Computed values

r²SCAN run on substitutional N at the O site in amorphous InGaZnO₄ quenched at 3 K/ps, first coordination shell of the O site before defect formation: Ga 1.88 Å, Zn 2.02 Å, Zn 2.10 Å, In 2.29 Å (remark: a learned potential made the glass; not checked against measurements, and a related check on crystals missed; one site in one model) finished: ΔE for filling V_O with ½N₂ (q = 0 → -1, E_F = E_CBM, negative if favorable) = 0.00 eV, ΔE for filling V_O with ½N₂ (q = +2 → -1, E_F = E_CBM, negative if favorable) = 0.70 eV
r²SCAN run on Cl at the coincidence interface of Mo(110) with N-terminated wurtzite AlN(000-1), one solute atom per 0.84 nm², matched at 6:5 surface cells, rotated by 19.5°, AlN strained by 1.4% and -0.6% (remark: this method missed its lab check; an idealized interface, with no sites tried inside the AlN; includes a transfer of charge that parted faces wouldn't have) finished: Rice-Wang change in cleavage work per impurity atom (negative when embrittling), impurity left on the AlN side of the cleaved interface = -1.68 eV, change in Griffith work of interfacial separation due to the solute, per unit area, solute on the AlN free surface after cleavage = -0.32 J m-2
one-shot HSE06 on r2SCAN+rVV10 orbitals and geometries run on free-standing wurtzite (P6_3mc) ZnO(0001) slab with 2 cation layers, bare, faces named by its polarization as cut (remark: not checked against measurements; the film left that phase as it relaxed, and what it became depends on the search; the k-mesh can miss a band edge) finished: ionisation energy E_I on the P+ side = 6.43 eV, VBM depth below the vacuum level of the negative polar face = 6.45 eV, electron affinity (positive polarization face) = 3.13 eV, EA of the negatively polarized surface = 3.14 eV, computed bandgap energy (counting any surface states) = 3.30 eV
LDA run on GaN (wurtzite), In content 16.7% of cation sites, (0001) film, +3% biaxial strain, one Ga₄₀In₈N₄₈ SQS (remark: the same calculation in r2SCAN+rVV10 missed its lab check) finished: high-frequency relative permittivity ε_∞ perpendicular to c = 6.40, electronic contribution-only relative permittivity ε_∞,33, 3 ∥ c = 6.38
r2SCAN with HSE06 band edges run on polar orthorhombic ZrO₂, interstitial Cl (remark: a lower state may be missing; the guest may have taken a host atom's site) finished: ZPL energy for electron capture by the 0 charge state = 3.78 eV, relaxation energy E_rel (electron capture, initial charge 0) = 1.51 eV, average phonon energy for electron capture in charge state 0 = 62 meV, lower-bound estimate of the Huang–Rhys parameter S for electron trapping in charge state 0 = 24.2, classical CC-diagram barrier to nonradiative electron trapping by a defect of charge 0 = 0.86 eV, PL FWHM (300 K, electron capture, initial charge 0) = 0.79 eV
transition-state theory on rev-vdW-DF2//r2SCAN+rVV10 run on Cu native-oxide surrogate, Cu₂O(100) with 5.6 bridging OH per square nanometer, reaction butanal → C4H7O* + H* (as an enolate), 1.43 nm² supercell, gas pressure 10 Pa (remark: this method missed its lab check on sticking probabilities; a by-product's leaving isn't counted; a lower path may exist; the product can fall back, so it assumes a further step that takes 1 s; with estimated vibrations) finished: log10(r_net / s⁻¹) per site at 150 °C, competing reactions neglected = -12.6, log10(r_net / s⁻¹) per site at 250 °C, competing reactions neglected = -12.9, log10(r_net / s⁻¹) per site at 350 °C, competing reactions neglected = -13.2, log10(r_net / s⁻¹) per site at 450 °C, competing reactions neglected = -13.3
PBE0-D3(BJ)/SMD//B3LYP-D4 run on Ti–O bond cleavage in Ti(OH)₂F-OTi(OH)₃ (a cluster model of TiO₂) by H₃PO₄ in aqueous solution, 3 additional explicit waters, etchant concentration 1 mol/L, via initial coordination of the entering group to the metal (remark: this method missed its lab check; the change with temperature is unreliable; rough, as its top isn't a saddle; the metal has fewer neighbors than in many solids, so may react far more easily than its film; the metal may hold too few waters; ωB97M-V's barriers on metals are below measured ones; forms with a further bridge, which can be much lower, were left out) finished: log10 of the reaction rate per bond in 1/s from the Eyring equation at 80 °C with 1 M etchant = 5.8, log10 of the reaction rate per bond in 1/s from the Eyring equation at 160 °C with 1 M etchant = 7.1
RPBE//rev-vdW-DF2 run on PF₃-covered Al/Ru-terminated RuAl(110), slab area 1.01 × 10⁻¹⁴ cm² per cell (remark: not checked against measurements) finished: mean adsorption energy per adsorbate at 1.0 per nm² (negative values mean binding) = -1.50 eV, mean adsorption energy per adsorbate at 2.0 per nm² (negative values mean binding) = -1.52 eV, mean adsorption energy per adsorbate at 3.0 per nm² (negative values mean binding) = -1.48 eV, mean adsorption energy per adsorbate at 3.9 per nm² (negative values mean binding) = -1.42 eV, mean adsorption energy per adsorbate at 4.9 per nm² (negative values mean binding) = -1.19 eV, mean adsorption energy per adsorbate at 5.9 per nm² (negative values mean binding) = -0.79 eV
r2SCAN+rVV10 run on O₃ adsorption complex on clean W(110), coverage 0.88 per nm², reacted: split into 3 × O (on W), 2 O-O bonds opened (remark: this method missed its lab check) finished: energy change on reactive adsorption of the gas-phase molecule (negative if exothermic) = -15.31 eV
r2SCAN ΔSCF on r2SCAN+rVV10 geometries run on clean NiAl(110), C atom (bonded to H, N and 2 C; one of 2 alike) of intact adsorbed SiH3(NiPr2), adsorbed at an areal density of 1.08/nm² (remark: not checked against measurements; partly dissociated, with a bond stretched by over 18%; the hole is probably overscreened in this small cell) finished: core-level C 1s binding-energy shift (relative to C bonded to H, N and 2 C in gaseous SiH3(NiPr2), after adding the adsorbate-free surface's work function) = -0.88 eV, final-state (screening) part of the C 1s shift (relative to C bonded to H, N and 2 C in gaseous SiH3(NiPr2), after adding the adsorbate-free surface's work function) = -1.82 eV
ωB97M-V/C-PCM//B3LYP-D4 run on Si-Si scission by HF(aq) (Si model cluster: Si(OH)₃-SiH₃), 3 additional explicit H₂O, etchant at 1 mol L⁻¹, associative reaction path (remark: this method missed its lab check) finished: ΔG of the reactant complex vs. separated reactants (25 °C) = 17.5 kJ mol⁻¹, ΔG(separated reactants → TS1) for Si-F formation with 2 H transfers at 25 °C = 63.4 kJ mol⁻¹, ΔG_IM relative to the sum of the isolated reactants (adduct intermediate, T = 25 °C) = 40.4 kJ mol⁻¹, TS2 free energy relative to the sum of the isolated reactants (Si-Si breaking, transfer of 3 H, T = 25 °C) = 79.7 kJ mol⁻¹, G(product complex) − G(separated reactants) at 25 °C = -120.0 kJ mol⁻¹
r2SCAN-D4//ωB97X-D3(BJ) run on gaseous Ru(CO)2(NH3), name: amminedicarbonylruthenium (remark: not checked against measurements) finished: vertical ionization potential = 6.78 eV, adiabatic ionization potential = 6.73 eV, electron affinity (vertical) = 0.62 eV, adiabatic electron affinity E_ea = 0.79 eV, anion vertical electron detachment energy (VEDE) = 0.86 eV
transition-state theory on optB88-vdW//r2SCAN+rVV10 run on pristine Ru(0001), reaction [C5HF6O2]* + HfCl4 → Cl* + [C5HF6O2]HfCl3* at a full inhibitor layer of hexafluoroacetylacetone (enol) (bound by Hhfac → C5HO2F6* + ½ H2; 2.5 per nm²), 1.57 nm² supercell, gas pressure 10 Pa (remark: not checked against measurements; from a constrained structure, not a true saddle; the product can fall back, so it assumes a further step that takes 1 s; the top may be a constrained point on the way into the layer; with estimated vibrations) finished: log10(r_net / s⁻¹) per site at 150 °C, competing reactions neglected = -9.8, log10(r_net / s⁻¹) per site at 250 °C, competing reactions neglected = -10.5, log10(r_net / s⁻¹) per site at 350 °C, competing reactions neglected = -10.9
HSE06 ΔSCF on r2SCAN+rVV10 geometries run on amorphous SiO2 with 4.1 OH per nm², C atom (in C2H6Si; bonded to 3 H and Si; one of 2 alike) of the adsorbed product of the step O-H* + O-SiMe2(NMe2)* → (O)2SiMe2* + HNMe2 (earlier: SiMe2(NMe2)2 binds at O-H and loses NMe2 as HNMe2), coverage 0.69 per nm² (remark: not checked against measurements; one small patch, and a learned potential made the glass; the surface is metastable, as it has a lower form; the product may have lower forms) finished: ΔBE(C 1s) relative to C bonded to 3 H and 1 Si in Me2Si(NMe2)2(g) = 0.55 eV
rev-vdW-DF2 run on substitutional Ga at the Mo site 2.4 Å below the Si-terminated Mo₃Si(110) surface (remark: this method missed its lab check on pure metals) finished: substitution energy of Ga for Mo (Ga referenced to gas-phase GaH₃ minus 3/2 H₂, Mo to solid Mo) = -0.12 eV, energy of the impurity at this site relative to the same kind of site 4.1 Å deep (negative means more stable here) = -0.12 eV
ωB97M-V//ωB97X-D3(BJ) run on gaseous ZnH(NEt2), name: (diethylamido)hydridozinc finished: cation energy change on optimisation from the neutral molecule's geometry = -0.17 eV
optB88-vdW//rev-vdW-DF2 run on surface species SiIN(C(CH₃)(NCH₃))(CH₃) on Si-terminated NiSi₂(111) (remark: the same calculation in rev-vdW-DF2 missed its lab check) finished: formation energy referenced to gas-phase CH₄, NH₃, SiH₄, HI and H₂ = 1.81 eV
GGA-PBEsol run on tetragonal Y₂BiO₂ (I4/mmm, No. 139), relaxed using the r2SCAN functional finished: ballistic-limit conductance per cross-sectional area, current crossing the (001) plane = 0.0152 ×10¹⁵ S/m², ballistic-limit conductance per cross-sectional area, current crossing the (100) plane = 0.313 ×10¹⁵ S/m², ballistic-limit conductance per cross-sectional area, current crossing the (110) plane = 0.392 ×10¹⁵ S/m², ballistic-limit conductance per cross-sectional area, current crossing the (101) plane = 0.301 ×10¹⁵ S/m², ballistic-limit conductance per cross-sectional area, current crossing the (111) plane = 0.385 ×10¹⁵ S/m²
ωB97M-V//ωB97X-D3(BJ) run on gas-phase reaction WF6 + cyclo[NHSiH2NHSiH2] → W(cyclo[NSiH2NHSiH2])F5 + HF, second reactant: a molecular model of a silazane ring of two Si; surface modeled: silicon nitride (remark: not checked against measurements; a structure keeps a stray imaginary mode) finished: enthalpy change from reactants to products at 298 K = 20.1 kJ mol⁻¹, reaction Gibbs free energy (T = 100 °C, p = 1 bar) = 23.3 kJ mol⁻¹, reaction Gibbs free energy (T = 200 °C, p = 1 bar) = 25.1 kJ mol⁻¹, reaction Gibbs free energy (T = 300 °C, p = 1 bar) = 27.0 kJ mol⁻¹, reaction Gibbs free energy (T = 400 °C, p = 1 bar) = 28.9 kJ mol⁻¹
r2SCAN+rVV10 on rescaled rev-vdW-DF2 geometries run on B in place of one N atom 4.3 Å below the TiN(100) surface (remark: the same calculation in rev-vdW-DF2 missed its lab check on pure metals) finished: substitution energy (B taken from gaseous BH3 minus 3/2 H2, N returned to gaseous NH3 minus 3/2 H2) = 0.73 eV
scalar-relativistic Hartree-Fock run on Na + Na system (two neutral atoms in free space), state: lowest found, energy reference: free atoms (remark: not checked against measurements) finished: V(r = 1.4 Å) = 6.684 eV, V(r = 1.5 Å) = 4.842 eV, V(r = 1.6 Å) = 3.638 eV, V(r = 1.8 Å) = 2.222 eV, V(r = 2 Å) = 1.416 eV, V(r = 2.2 Å) = 0.882 eV
r²SCAN run on an extra Zn atom in porous organosilicate glass (SiCOH) with two methyl groups to three Si, charge +1, Fermi level at mid-gap, mean over cells' lowest sites (remark: not checked against measurements; the glass is a bond-switching model) finished: solution energy relative to bulk Zn = 2.54 eV, solution energy relative to a free Zn atom = 1.06 eV
transition-state theory on r2SCAN+rVV10 run on amorphous HfO₂ surface with an OH density of 6.7 nm⁻², tricarbonyl(trimethylenemethane)ruthenium adsorbed on a full inhibitor layer of acetylacetone (enol) (bound by Hacac + OH* → C5H7O2* + H2O; 3.3 per nm²), less one molecule per cell,, 1.19 nm² of surface per supercell (remark: not checked against measurements; one patch of a glass that a learned potential made; with estimated vibrations) finished: log10(k_des/s⁻¹) for molecular desorption at 150 °C = 12.7
harmonic transition-state theory on optB88-vdW//rev-vdW-DF2 run on the reaction CN* → C* + N* on Mo(110) (remark: the same calculation in rev-vdW-DF2 missed its lab check on barriers) finished: log10 of the forward rate coefficient in s⁻¹ at 200 °C = -1.6, log10 of the forward rate coefficient in s⁻¹ at 300 °C = 1.0, log10 of the forward rate coefficient in s⁻¹ at 400 °C = 2.8, log10 of the backward rate constant in site⁻¹ s⁻¹ at 300 °C and unit coverages = -4.0